First-principles data

Q: What does r2SCAN+D3(BJ) give for ordered ScAl0.5In0.5S3 in Cm, #8 (remark: doubtful: it includes the strain energy of another functional's geometry)?
A: The ΔH_f is -1.58 eV/atom.

Q: What does rev-vdW-DF2 give for TlGaSSe in P3m1, #156?
A: The ΔH_f is -0.34 eV/atom.